Simulation summary

| Crystal | System | Functional | Remark | ΔE_ads for the molecularly adsorbed state (negative = stable) [eV] |
|---|---|---|---|---|
| methylated amorphous SiO2 as a model for SiOCH, with 2.8 Si–CH3 nm⁻² and 1.4 OH nm⁻² | (ethylcyclopentadienyl)(pyrrolyl)ruthenium adsorbed on a full inhibitor layer of (dimethylamino)trimethylsilane (bound by SiMe3(NMe2) + H* → SiC3H9* + C2H7N; 0.7 per nm²), surface cell area 1.45 nm² | HSE06-D3(BJ)//r²SCAN+rVV10 | not checked against measurements; one patch of a glass that a learned potential made; the slab may have a lower form | -0.75 |
| pristine W(110) | HfCl4 adsorbed on a full inhibitor layer of 3-hexyne (bound by hexyne → C6H9* + ½ H2; 3.4 per nm²), less one molecule per cell,, surface cell area 1.48 nm² | optB88-vdW//r²SCAN+rVV10 | not checked against measurements | -0.73 |
| amorphous Si3N4 with 4.3 NH2 and 4.3 NH per 100 Å² of surface | H2 adsorbed on a full inhibitor layer of 1,2,4-triazole (bound by triazole + NH2* → C2H2N3* + NH3; 3.4 per nm²), surface cell area 1.16 nm² | r²SCAN+rVV10 | this method missed its lab check on layers' densities and losses; one patch of a glass that a learned potential made; the slab has a lower form | -0.11 |
| amorphous HfO2 with 6.7 OH/nm² | tetrakis(dimethylamido)hafnium adsorbed on a full inhibitor layer of ethanethiol (bound by EtSH + OH* → C2H5S* + H2O; 3.3 per nm²), surface cell area 1.19 nm² | optB88-vdW//r²SCAN+rVV10 | not checked against measurements; one patch of a glass that a learned potential made | -1.01 |
| pristine Mo(110) | dicarbonyl(cyclopentadienyl)(ethyl)ruthenium adsorbed, surface cell area 1.12 nm² | r²SCAN+rVV10 | - | -4.31 |
| amorphous Ta2O5 with 4.7 OH per nm², carrying the product of O-H* + MoF6 → O-MoF5* + HF | H2 adsorbed, 1.27 nm² cell | optB88-vdW//r²SCAN+rVV10 | not checked against measurements; one patch of a glass that a learned potential made; the precursor's own reaction is doubtful; the slab has a lower form | -0.10 |
| bare TiN(100) | trichloro(propyl)silane adsorbed, 1.16 nm² cell | RPBE//r²SCAN+rVV10 | not checked against measurements | 0.11 |
| hydroxylated monoclinic ZrO2(-111), with 4.5 bridging OH per nm² | tricarbonyl(trimethylenemethane)ruthenium adsorbed on a full inhibitor layer of butanal (bound by butanal + H* → C4H9O*; 3.0 per nm²), less one molecule per cell,, 1.33 nm² cell | ωB97M-V//r²SCAN+rVV10 | not checked against measurements | -1.07 |
| pristine Cu(111) | H2 adsorbed on a full inhibitor layer of pivalic acid (bound by tBuCOOH → C5H9O2* + ½ H2; 3.4 per nm²), surface cell area 1.48 nm² | rev-vdW-DF2//r²SCAN+rVV10 | r2SCAN+rVV10 missed its lab check on layers' densities and losses | -0.13 |
| pristine Ru(0001) | MoO2Cl2 adsorbed on a full inhibitor layer of aniline (bound by aniline → C6H6N* + ½ H2; 1.9 per nm²), less one molecule per cell,, surface cell area 1.57 nm² | rev-vdW-DF2//r²SCAN+rVV10 | not checked against measurements | -2.61 |
| amorphous Al2O3 with 7.2 OH/nm² | HfCl4 adsorbed, surface cell area 1.11 nm² | r²SCAN+rVV10 | not checked against measurements; includes a surface proton's move; one patch of a glass that a learned potential made; the slab has a lower form | -2.61 |
| amorphous TiO2 with 4.1 OH/nm² | HfCl4 adsorbed on a full inhibitor layer of pyridine (bound by pyridine + H* → C5H6N*; 1.4 per nm²), surface cell area 1.46 nm² | rev-vdW-DF2//r²SCAN+rVV10 | not checked against measurements; includes a rearrangement of the surface; one patch of a glass that a learned potential made; the reference layer relaxed to a lower form | -1.31 |
| bare C54 TiSi2(001) surface | butanal adsorbed, surface cell area 1.57 nm² | optB88-vdW//r²SCAN+rVV10 | not checked against measurements; the adsorbed molecule has a nearly broken bond; the slab has a lower form | -2.32 |
| AlN(0001), with NH2 on three in four of the top Al atoms and NH3 on the rest, carrying the product of Ru(tmm)(CO)3 → Ru(tmm)(CO)2* + CO | H2 adsorbed, 1.00 nm² cell | rev-vdW-DF2//r²SCAN+rVV10 | not checked against measurements; the polar slab has an unscreened field; the precursor's own reaction is doubtful | -0.09 |
| Cu2O(100) with bridging OH at an areal density of 5.6/nm², standing in for copper's native oxide | tricarbonyl(trimethylenemethane)ruthenium adsorbed on a full inhibitor layer of aniline (bound by aniline + OH* → C6H6N* + H2O; 4.2 per nm²), surface cell area 1.43 nm² | rev-vdW-DF2//r²SCAN+rVV10 | not checked against measurements | -0.43 |
| pristine Co(0001) | bis(cyclopentadienyl)cobalt adsorbed on a full inhibitor layer of bis(dimethylamino)dimethylsilane (bound by SiMe2(NMe2)2 → SiC6H17N2* + ½ H2; 0.7 per nm²), surface cell area 1.47 nm² | r²SCAN+rVV10 | not checked against measurements | -1.02 |
| Si(100)-2×1:H, with a single H on every dimer atom | tricarbonyl(1,3-cyclohexadiene)ruthenium adsorbed, surface cell area 1.18 nm² | r²SCAN+rVV10 | not checked against measurements | -0.48 |